DFT results

When Ni3SrGe2 (space group P63/mmc, hexagonal) is calculated with DFT-PBEsol (remark: not checked against measurements), the squared Drude plasma frequency (ħω_p)² along a is 33.4 eV² and the square of the intraband plasma energy along the c axis is 1.80 eV². We ran r2SCAN with spin–orbit coupling on InPtLi2 (space group F-43m, cubic) (remark: not checked against measurements) and found that its square of the Drude plasma energy, (ħω_p)² is 48.6 eV². When gamma-titanium aluminide (space group P4/mmm, tetragonal) is calculated with RPBE (remark: not checked against measurements), the squared Drude plasma frequency (ħω_p)² along a is 24.0 eV² and the square of the intraband plasma energy along the c axis is 19.3 eV². We ran r2SCAN with spin–orbit coupling on Os2LaSi2 (space group I4/mmm, tetragonal) (remark: not checked against measurements) and found that its squared Drude plasma frequency (ħω_p)² along a is 11.1 eV² and its square of the intraband plasma energy along the c axis is 26.6 eV². When AlAg2Li (space group Fm-3m, cubic) is calculated with DFT-r2SCAN (remark: not checked against measurements), the square of the Drude plasma energy, (ħω_p)² is 73.1 eV². When epsilon-InNi (space group P6/mmm, hexagonal) is calculated with RPBE (remark: not checked against measurements), the squared Drude plasma frequency (ħω_p)² along a is 7.93 eV² and the square of the intraband plasma energy along the c axis is 53.8 eV². We ran DFT-r2SCAN on AlB2-type tantalum diboride (remark: not checked against measurements) and found that its squared Drude plasma frequency (ħω_p)² along a is 85.0 eV² and its square of the intraband plasma energy along the c axis is 92.2 eV². When dirhodium phosphide (Rh2P) (space group Fm-3m, cubic) is calculated with RPBE (remark: not checked against measurements), the square of the Drude plasma energy, (ħω_p)² is 41.8 eV². When Ti3AlC2 (space group P63/mmc) is calculated with RPBE (remark: not checked against measurements), the squared Drude plasma frequency (ħω_p)² along a is 14.0 eV² and the square of the intraband plasma energy along the c axis is 2.44 eV². When beta1-AlCu3 (space group Fm-3m, cubic) is calculated with DFT-r2SCAN (remark: not checked against measurements; the lattice has imaginary phonons at 295 K in one or more functionals), the square of the Drude plasma energy, (ħω_p)² is 85.7 eV². We ran DFT-r2SCAN on Ta2Si (space group I4/mcm) (remark: not checked against measurements) and found that its squared Drude plasma frequency (ħω_p)² along a is 11.2 eV² and its square of the intraband plasma energy along the c axis is 17.1 eV². When Heusler InCu2Sc is calculated with DFT-PBEsol (remark: not checked against measurements), the square of the Drude plasma energy, (ħω_p)² is 24.4 eV². We ran DFT-PBEsol on L12 Ir3Ta (remark: not checked against measurements) and found that its square of the Drude plasma energy, (ħω_p)² is 29.1 eV². We ran RPBE on titanium tin carbide MAX phase (remark: not checked against measurements) and found that its squared Drude plasma frequency (ħω_p)² along a is 23.8 eV² and its square of the intraband plasma energy along the c axis is 9.28 eV². When 6R-calcium disilicide (space group R-3m, rhombohedral) is calculated with RPBE (remark: not checked against measurements), the squared Drude plasma frequency (ħω_p)² along a is 7.65 eV² and the square of the intraband plasma energy along the c axis is 4.89 eV². When WAlB (space group Cmcm) is calculated with DFT-r2SCAN (remark: not checked against measurements), the squared Drude plasma frequency (ħω_p)² along a is 20.3 eV², the ħ²ω_p² (Drude, E ∥ b) is 4.76 eV² and the square of the intraband plasma energy along the c axis is 11.6 eV². When Ru2B3 (space group P63/mmc, hexagonal) is calculated with DFT-r2SCAN (remark: not checked against measurements), the squared Drude plasma frequency (ħω_p)² along a is 26.9 eV² and the square of the intraband plasma energy along the c axis is 18.4 eV². We ran DFT-r2SCAN on Co2HfSi2 (space group I4/mmm, tetragonal) (remark: not checked against measurements) and found that its squared Drude plasma frequency (ħω_p)² along a is 14.3 eV² and its square of the intraband plasma energy along the c axis is 32.9 eV². We ran DFT-PBEsol on half-Heusler BiNiMg (remark: not checked against measurements) and found that its square of the Drude plasma energy, (ħω_p)² is 31.7 eV². We ran DFT-r2SCAN on rhodium (Rh) (space group Fm-3m, cubic) (remark: not checked against measurements) and found that its square of the Drude plasma energy, (ħω_p)² is 106 eV². We ran DFT-PBEsol on α-tungsten carbide (remark: not checked against measurements) and found that its squared Drude plasma frequency (ħω_p)² along a is 11.3 eV² and its square of the intraband plasma energy along the c axis is 10.5 eV². We ran DFT-r2SCAN on orthorhombic tungsten monoboride (remark: not checked against measurements) and found that its squared Drude plasma frequency (ħω_p)² along a is 44.2 eV², its ħ²ω_p² (Drude, E ∥ b) is 54.5 eV² and its square of the intraband plasma energy along the c axis is 67.7 eV². When Rh3W (space group P63/mmc, hexagonal) is calculated with DFT-PBEsol (remark: not checked against measurements), the squared Drude plasma frequency (ħω_p)² along a is 19.3 eV² and the square of the intraband plasma energy along the c axis is 23.8 eV². We ran DFT-r2SCAN on osbornite (titanium nitride) (remark: not checked against measurements) and found that its square of the Drude plasma energy, (ħω_p)² is 61.8 eV².